| Crystal | Symmetry | Case | Method | Remark | Result | expt. |
|---|---|---|---|---|---|---|
| iron aluminum oxide (FeAl2O4) | I4_1/amd | - | r2SCAN+U+rVV10 | - | formation energy -2.9 eV per atom | FeAl2O4 (Fd-3m): formation enthalpy -470 kcal/mol (298 K) |
| barium titanium vanadium oxide (Ba2Ti3V2O9) | Amm2 | - | r2SCAN+U | - | volume 12 Å³ per atom | - |
| Be2ZnSi3N6 | Pm | - | r2SCAN | - | calculated band gap 3.9 eV | - |
| ScSb3S6 | P21/m | - | r2SCAN | - | volume 25 Å³ per atom | - |
| Zn2Ni2CoP2S2 | P3m1 | - | r2SCAN+rVV10 | - | volume 16 Å³ per atom | - |
| zirconium titanium manganese antimonide (Zr3Ti3MnSb2) | P-62m | double counting: fixed, bands: pbesol, kelvin: 600 | PBEsol+DMFT at 600 K with a fixed double counting | - | magnetic ions' share of the states at the poorer edge of the gap by DMFT, taken as 0 if there is no gap or a wide band sets it 0.00 % | - |
| neodymium palladium antimonide (Nd2Pd3Sb4) | Pcca | - | r2SCAN+rVV10 | 4f moments left out | magnetic moment 0.0 μB per atom | - |
| Hf-Ru-Cu compound HfRu5Cu2 | Pbcm | - | r2SCAN | - | formation energy -0.1 eV per atom | - |
| Ta2B2C | P-6m2 | - | r2SCAN | - | bulk modulus 323 GPa | - |
| Lu-Co-In compound LuCoIn2 | Cmcm | - | r2SCAN | - | shear modulus 35 GPa; Young's modulus 93 GPa | - |
| Ge2MoO7 | C2 | - | r2SCAN | - | bulk modulus 89 GPa | - |
| ZnGa2S4 | P-42m | (112) surface | PBEsol | - | surface energy 0.6 J/m² | - |